DFT results

non-crystalline In–Ga–Zn oxide with [In]:[Ga]:[Zn] = 1:2:1, O atom (bonded to 2 Ga and 1 Zn; to 3 Ga without the defect; 2.30 Å from the defect) at an O vacancy (charge +2; the missing O was bonded to 3 Ga; nearest metals Ga at 2.0 Å, Ga at 2.1 Å, Ga at 2.2 Å, Zn at 2.7 Å and Zn at 3.1 Å) | r²SCAN (remark: not checked against measurements; a learned potential made the glass; without the cell's charged background, about 0.2 eV higher per unit of positive charge; with the core hole its sign may differ) | initial-state ΔBE(O 1s) vs. the O mean in the defect-free film: 0.09 eV | ΔE$_{B}$(O 1s, initial state) with respect to the same site in the defect-free cell: 0.12 eV
low-density amorphous InGaZnO$_{4}$ (5.53 g/cm³), O atom (bonded to 2 In and 1 Ga; 2.58 Å from the defect) at interstitial H (charge -1; as a hydroxyl; nearest metals Ga at 2.3 Å, Zn at 2.6 Å, In at 2.8 Å, In at 2.8 Å and Zn at 2.9 Å) | r²SCAN (remark: not checked against measurements; a learned potential made the glass; it may ionize in a larger cell; metals trap two of the electrons, and in HSE06 such forms are almost never as stable as charge +1; includes a lasting rearrangement of the glass; without the cell's charged background, about 0.2 eV higher per unit of positive charge; with the core hole its sign may differ) | initial-state ΔBE(O 1s) vs. the O mean in the defect-free film: -0.65 eV | ΔE$_{B}$(O 1s, initial state) with respect to the same site in the defect-free cell: -0.27 eV
indium gallium oxide (amorphous, 3 In per 1 Ga), O atom (bonded to 2 In and 1 Ga; 2.65 Å from the defect) at an O vacancy holding two H (charge 0; as two H on metals; the missing O was bonded to 2 In and 2 Ga; nearest metals Ga at 2.1 Å, In at 2.1 Å, Ga at 2.2 Å, In at 2.5 Å and Ga at 3.3 Å) | r²SCAN (remark: not checked against measurements; a learned potential made the glass; with the core hole its sign may differ) | initial-state ΔBE(O 1s) vs. the O mean in the defect-free film: -0.06 eV | ΔE$_{B}$(O 1s, initial state) with respect to the same site in the defect-free cell: 0.11 eV
non-crystalline In–Ga–Zn oxide with [In]:[Ga]:[Zn] = 5:1:6, O atom (bonded to 2 In, 1 Ga and 1 Zn; 3.40 Å from the defect) at interstitial H (charge +1; as a hydroxyl; nearest metals Zn at 2.4 Å, Zn at 2.5 Å, In at 2.5 Å, Zn at 2.5 Å and Ga at 2.6 Å) | r²SCAN (remark: not checked against measurements; a learned potential made the glass; without the cell's charged background, about 0.2 eV higher per unit of positive charge; with the core hole its sign may differ) | initial-state ΔBE(O 1s) vs. the O mean in the defect-free film: 0.24 eV | ΔE$_{B}$(O 1s, initial state) with respect to the same site in the defect-free cell: 0.05 eV
amorphous Ga2O3, O atom (of a hydroxyl; neighbours Ga at 1.86 Å (which has 5 O), Ga at 1.95 Å (5 O); H at 0.970 Å; 0.97 Å from the defect) at interstitial H (charge +1; as a hydroxyl; nearest metals Ga at 2.3 Å, Ga at 2.3 Å, Ga at 2.8 Å, Ga at 2.8 Å and Ga at 3.2 Å) | r²SCAN (remark: not checked against measurements; a learned potential made the glass; without the cell's charged background, about 0.2 eV higher per unit of positive charge; with the core hole its sign may differ) | initial-state ΔBE(O 1s) vs. the O mean in the defect-free film: 1.09 eV | ΔE$_{B}$(O 1s, initial state) with respect to the same site in the defect-free cell: 2.17 eV
non-crystalline In–Ga–Zn oxide with [In]:[Ga]:[Zn] = 2:2:1, O atom (bonded to 1 In, 2 Ga and 1 Zn; 2.91 Å from the defect) at interstitial H (charge -1; as a hydroxyl; nearest metals Ga at 2.4 Å, Zn at 2.6 Å, Zn at 2.6 Å, In at 2.8 Å and Ga at 2.9 Å) | r²SCAN (remark: not checked against measurements; a learned potential made the glass; it may ionize in a larger cell; metals trap two of the electrons, and in HSE06 such forms are almost never as stable as charge +1; without the cell's charged background, about 0.2 eV higher per unit of positive charge; with the core hole its sign may differ) | initial-state ΔBE(O 1s) vs. the O mean in the defect-free film: 0.45 eV | ΔE$_{B}$(O 1s, initial state) with respect to the same site in the defect-free cell: -0.28 eV
non-crystalline In–Ga–Zn oxide with [In]:[Ga]:[Zn] = 2:1:2, O atom (bonded to 2 In and 1 Zn; to 2 In and 2 Zn without the defect; 2.97 Å from the defect) at interstitial H (charge -1; as a hydroxyl; nearest metals Zn at 2.5 Å, In at 2.7 Å, Ga at 2.7 Å, Ga at 2.9 Å and Ga at 3.0 Å) | r²SCAN (remark: not checked against measurements; a learned potential made the glass; it may ionize in a larger cell; metals trap two of the electrons, and in HSE06 such forms are almost never as stable as charge +1; includes a lasting rearrangement of the glass; without the cell's charged background, about 0.2 eV higher per unit of positive charge; with the core hole its sign may differ) | initial-state ΔBE(O 1s) vs. the O mean in the defect-free film: -0.80 eV | ΔE$_{B}$(O 1s, initial state) with respect to the same site in the defect-free cell: -0.40 eV
non-crystalline In–Ga–Zn oxide with [In]:[Ga]:[Zn] = 2:1:1, O atom (bonded to 2 In and 2 Ga; 3.49 Å from the defect) at interstitial H (charge +1; as a hydroxyl; nearest metals In at 2.7 Å, In at 2.7 Å, In at 2.8 Å, In at 3.2 Å and Ga at 3.4 Å) | r²SCAN (remark: not checked against measurements; a learned potential made the glass; without the cell's charged background, about 0.2 eV higher per unit of positive charge; with the core hole its sign may differ) | initial-state ΔBE(O 1s) vs. the O mean in the defect-free film: 0.29 eV | ΔE$_{B}$(O 1s, initial state) with respect to the same site in the defect-free cell: 0.01 eV
non-crystalline In–Ga–Zn oxide with [In]:[Ga]:[Zn] = 4:1:1, O atom (bonded to 3 In and 1 Ga; 3.22 Å from the defect) at interstitial H (charge -1; as a hydroxyl; nearest metals Ga at 2.5 Å, Zn at 2.7 Å, In at 2.7 Å, Zn at 3.1 Å and In at 3.2 Å) | r²SCAN (remark: not checked against measurements; a learned potential made the glass; it may ionize in a larger cell; metals trap two of the electrons, and in HSE06 such forms are almost never as stable as charge +1; without the cell's charged background, about 0.2 eV higher per unit of positive charge; with the core hole its sign may differ) | initial-state ΔBE(O 1s) vs. the O mean in the defect-free film: 0.09 eV | ΔE$_{B}$(O 1s, initial state) with respect to the same site in the defect-free cell: 0.06 eV
amorphous In-Ga-Zn oxide (In:Ga:Zn = 5:1:3), O atom (bonded to 3 In and 1 Zn; 3.53 Å from the defect) at an O vacancy holding two H (charge +2; as one H on metal and a hydroxyl; the missing O was bonded to 2 In and 1 Zn; nearest metals In at 2.0 Å, In at 2.1 Å, Zn at 2.3 Å, In at 3.2 Å and Zn at 3.3 Å) | r²SCAN (remark: not checked against measurements; a learned potential made the glass; without the cell's charged background, about 0.2 eV higher per unit of positive charge; with the core hole its sign may differ) | initial-state ΔBE(O 1s) vs. the O mean in the defect-free film: -0.08 eV | ΔE$_{B}$(O 1s, initial state) with respect to the same site in the defect-free cell: -0.01 eV
non-crystalline In–Ga–Zn oxide with [In]:[Ga]:[Zn] = 3:2:1, O atom (bonded to 2 In and 1 Ga; 2.61 Å from the defect) at an O vacancy (charge +2; the missing O was bonded to 3 In and 1 Ga; nearest metals In at 2.1 Å, In at 2.5 Å, In at 2.5 Å, Ga at 2.8 Å and Ga at 3.7 Å) | r²SCAN (remark: not checked against measurements; a learned potential made the glass; without the cell's charged background, about 0.2 eV higher per unit of positive charge; with the core hole its sign may differ) | initial-state ΔBE(O 1s) vs. the O mean in the defect-free film: -0.01 eV | ΔE$_{B}$(O 1s, initial state) with respect to the same site in the defect-free cell: 0.05 eV
amorphous In-Ga oxide (In:Ga = 1:2), O atom (bonded to 2 In and 2 Ga; 3.51 Å from the defect) at interstitial H (charge -1; as a hydroxyl; nearest metals In at 2.4 Å, In at 2.7 Å, In at 2.7 Å, In at 2.8 Å and In at 3.0 Å) | r²SCAN (remark: not checked against measurements; a learned potential made the glass; it may ionize in a larger cell; metals trap two of the electrons, and in HSE06 such forms are almost never as stable as charge +1; includes a lasting rearrangement of the glass; without the cell's charged background, about 0.2 eV higher per unit of positive charge; with the core hole its sign may differ) | initial-state ΔBE(O 1s) vs. the O mean in the defect-free film: 0.42 eV | ΔE$_{B}$(O 1s, initial state) with respect to the same site in the defect-free cell: 0.09 eV
gallium zinc oxide (amorphous, 1 Ga per 2 Zn), O atom (bonded to 1 Ga and 3 Zn; 3.17 Å from the defect) at interstitial H (charge +1; as a hydroxyl; nearest metals Ga at 2.4 Å, Zn at 2.5 Å, Zn at 2.5 Å, Zn at 2.6 Å and Zn at 2.8 Å) | r²SCAN (remark: not checked against measurements; a learned potential made the glass; includes a lasting rearrangement of the glass; without the cell's charged background, about 0.2 eV higher per unit of positive charge; with the core hole its sign may differ) | initial-state ΔBE(O 1s) vs. the O mean in the defect-free film: 0.31 eV | ΔE$_{B}$(O 1s, initial state) with respect to the same site in the defect-free cell: -0.10 eV
non-crystalline In–Ga–Zn oxide with [In]:[Ga]:[Zn] = 4:2:3, O atom (bonded to 3 In; to 3 In and 1 Zn without the defect; 2.50 Å from the defect) at an O vacancy holding two H (charge +2; as one H on metal and a hydroxyl; the missing O was bonded to 1 In, 1 Ga and 2 Zn; nearest metals Ga at 1.8 Å, Zn at 2.1 Å, In at 2.5 Å, Zn at 2.9 Å and Zn at 3.5 Å) | r²SCAN (remark: not checked against measurements; a learned potential made the glass; without the cell's charged background, about 0.2 eV higher per unit of positive charge; with the core hole its sign may differ) | initial-state ΔBE(O 1s) vs. the O mean in the defect-free film: 0.13 eV | ΔE$_{B}$(O 1s, initial state) with respect to the same site in the defect-free cell: 0.10 eV
a-Al$_{2}$O$_{3}$ between two Mo(110) contacts (6.2 extra O/nm²), model's only O atom bonded to two Al and two Mo in the amorphous Al2O3 in a stack | PBEsol on r2SCAN geometries (remark: atoms' shifts narrowly missed their lab check; one small model of the interface; the stack has a lower, rebuilt form; the shift's zero is unsure by a few tenths of an eV) | initial-state O 1s binding-energy shift (relative to the mean line 3 to 5.5 Å from the metal in the amorphous Al2O3): 0.25 eV
non-crystalline In–Ga–Zn oxide with [In]:[Ga]:[Zn] = 3:1:2, O atom (bonded to 2 In, 1 Ga and 1 Zn; 2.67 Å from the defect) at an O vacancy holding two H (charge +2; as one H on metal and a hydroxyl; the missing O was bonded to 4 In; nearest metals In at 2.0 Å, In at 2.2 Å, In at 2.3 Å, In at 2.5 Å and Ga at 3.5 Å) | r²SCAN (remark: not checked against measurements; a learned potential made the glass; includes a lasting rearrangement of the glass; without the cell's charged background, about 0.2 eV higher per unit of positive charge; with the core hole its sign may differ) | initial-state ΔBE(O 1s) vs. the O mean in the defect-free film: 0.08 eV | ΔE$_{B}$(O 1s, initial state) with respect to the same site in the defect-free cell: 0.01 eV
indium zinc oxide (amorphous, 1 In per 1 Zn), O atom (bonded to 1 In and 3 Zn; 3.14 Å from the defect) at an O vacancy holding two H (charge +2; as one H on metal and a hydroxyl; the missing O was bonded to 4 In; nearest metals In at 1.9 Å, In at 2.2 Å, In at 2.3 Å, In at 2.3 Å and Zn at 3.5 Å) | r²SCAN (remark: not checked against measurements; a learned potential made the glass; without the cell's charged background, about 0.2 eV higher per unit of positive charge; with the core hole its sign may differ) | initial-state ΔBE(O 1s) vs. the O mean in the defect-free film: 0.20 eV | ΔE$_{B}$(O 1s, initial state) with respect to the same site in the defect-free cell: 0.12 eV
amorphous Ga-Zn oxide (Ga:Zn = 1:5), O atom (bonded to 1 Ga and 3 Zn; 3.09 Å from the defect) at an O vacancy (charge +2; the missing O was bonded to 4 Zn; nearest metals Zn at 1.9 Å, Zn at 2.4 Å, Zn at 2.7 Å, Zn at 2.8 Å and Ga at 3.1 Å) | r²SCAN (remark: not checked against measurements; a learned potential made the glass; includes a lasting rearrangement of the glass; without the cell's charged background, about 0.2 eV higher per unit of positive charge; with the core hole its sign may differ) | initial-state ΔBE(O 1s) vs. the O mean in the defect-free film: 0.62 eV | ΔE$_{B}$(O 1s, initial state) with respect to the same site in the defect-free cell: 0.17 eV
amorphous In-Ga-Zn oxide (In:Ga:Zn = 10:1:1), O atom (bonded to 4 In; 3.33 Å from the defect) at an O vacancy (charge +2; the missing O was bonded to 3 In; nearest metals In at 2.1 Å, In at 2.3 Å, In at 2.5 Å, In at 2.9 Å and In at 3.4 Å) | r²SCAN (remark: not checked against measurements; a learned potential made the glass; without the cell's charged background, about 0.2 eV higher per unit of positive charge; with the core hole its sign may differ) | initial-state ΔBE(O 1s) vs. the O mean in the defect-free film: 0.55 eV | ΔE$_{B}$(O 1s, initial state) with respect to the same site in the defect-free cell: 0.11 eV
indium zinc oxide (amorphous, 2 In per 1 Zn), O atom (bonded to 3 In and 1 Zn; 3.20 Å from the defect) at interstitial H (charge -1; as a hydroxyl; nearest metals Zn at 2.2 Å, In at 2.6 Å, Zn at 2.9 Å, In at 3.1 Å and In at 3.1 Å) | r²SCAN (remark: not checked against measurements; a learned potential made the glass; the structure isn't a minimum in HSE06; it may ionize in a larger cell; metals trap two of the electrons, and in HSE06 such forms are almost never as stable as charge +1; includes a lasting rearrangement of the glass; without the cell's charged background, about 0.2 eV higher per unit of positive charge; with the core hole its sign may differ) | initial-state ΔBE(O 1s) vs. the O mean in the defect-free film: 0.08 eV | ΔE$_{B}$(O 1s, initial state) with respect to the same site in the defect-free cell: 0.05 eV
amorphous In-Ga-Zn oxide (In:Ga:Zn = 1:1:2), O atom (bonded to 2 In, 1 Ga and 1 Zn; 3.96 Å from the defect) at interstitial H (charge +1; as a hydroxyl; nearest metals Ga at 2.3 Å, Zn at 2.4 Å, Zn at 2.5 Å, Zn at 2.6 Å and In at 3.1 Å) | r²SCAN (remark: not checked against measurements; a learned potential made the glass; without the cell's charged background, about 0.2 eV higher per unit of positive charge; with the core hole its sign may differ) | initial-state ΔBE(O 1s) vs. the O mean in the defect-free film: -0.43 eV | ΔE$_{B}$(O 1s, initial state) with respect to the same site in the defect-free cell: 0.16 eV
amorphous Ga-Zn oxide (Ga:Zn = 5:1), O atom (neighbours Ga at 1.82 Å (which has 4 O), Ga at 1.84 Å (5 O), Ga at 1.90 Å (4 O); 2.58 Å from the defect) at interstitial H (charge -1; as H on metal; nearest metals Ga at 1.6 Å, Ga at 2.5 Å, Ga at 2.8 Å, Ga at 3.0 Å and Ga at 3.3 Å) | r²SCAN (remark: not checked against measurements; a learned potential made the glass; usually not the lowest form at this charge; without the cell's charged background, about 0.2 eV higher per unit of positive charge; with the core hole its sign may differ) | initial-state ΔBE(O 1s) vs. the O mean in the defect-free film: -0.65 eV | ΔE$_{B}$(O 1s, initial state) with respect to the same site in the defect-free cell: -0.64 eV
non-crystalline In–Ga–Zn oxide with [In]:[Ga]:[Zn] = 2:1:3, O atom (bonded to 1 Ga and 3 Zn; 2.91 Å from the defect) at an O vacancy holding one H (charge -1; as H on metal; the missing O was bonded to 1 In and 2 Zn; nearest metals Zn at 1.9 Å, Zn at 2.2 Å, In at 2.4 Å, In at 2.8 Å and Zn at 3.1 Å) | r²SCAN (remark: not checked against measurements; a learned potential made the glass; it may ionize in a larger cell; metals trap two of the electrons, and in HSE06 such forms are almost never as stable as charge +1; without the cell's charged background, about 0.2 eV higher per unit of positive charge; with the core hole its sign may differ) | initial-state ΔBE(O 1s) vs. the O mean in the defect-free film: 0.11 eV | ΔE$_{B}$(O 1s, initial state) with respect to the same site in the defect-free cell: 0.05 eV
gallium zinc oxide (amorphous, 1 Ga per 1 Zn), O atom (bonded to 1 Ga and 2 Zn; 2.69 Å from the defect) at an O vacancy holding one H (charge -1; as H on metal; the missing O was bonded to 2 Ga and 2 Zn; nearest metals Ga at 1.3 Å, Zn at 1.8 Å, Zn at 2.1 Å, Zn at 3.2 Å and Zn at 3.4 Å) | r²SCAN (remark: not checked against measurements; a learned potential made the glass; metals trap two of the electrons, and in HSE06 such forms are almost never as stable as charge +1; without the cell's charged background, about 0.2 eV higher per unit of positive charge; with the core hole its sign may differ) | initial-state ΔBE(O 1s) vs. the O mean in the defect-free film: -0.67 eV | ΔE$_{B}$(O 1s, initial state) with respect to the same site in the defect-free cell: -0.38 eV